{"compound": "Ca₃TeSe₂", "space_group": "Immm", "system": "(0 0 1)-oriented surface", "method": "r2SCAN+rVV10", "VBM depth below vacuum [eV]": 4.7}
{"compound": "V5B6", "space_group": "Cmmm", "method": "r²SCAN", "mean atomic volume [Å^3/atom]": 9}
{"compound": "La₂SrSb₅Se₄S₈", "space_group": "P1", "system": "(1 0 0)-oriented surface", "method": "r²SCAN", "H₂O adsorption energy ΔE_ads in the molecular state from r2SCAN [eV]": -0.89}
{"compound": "AlNb3(PO4)6", "space_group": "R3", "method": "DD-r2SCANH with spin-orbit coupling", "calculated bandgap energy [eV]": 6.1}
{"compound": "Cu₃Pt₅P₂", "space_group": "I4/mmm", "system": "(1 1 8)-oriented surface", "method": "r²SCAN", "WF [eV]": 5.2}
{"compound": "CuNi₂Nb", "space_group": "I4/mmm", "system": "(1 0 1)-oriented surface, no spin", "method": "r²SCAN", "surface energy [J/m2]": 2.4}
{"compound": "W₈Cu₈AgBa₁₅O₄₈", "space_group": "Pmm2", "method": "r2SCAN+U", "remark": "the magnetic order is undecided", "net magnetization [μB per atom]": 0.0}
{"compound": "ScY₇O₁₂", "space_group": "C2/c", "system": "(1 1 1̄)-oriented surface", "method": "r²SCAN", "surface energy [J/m2]": 1.0}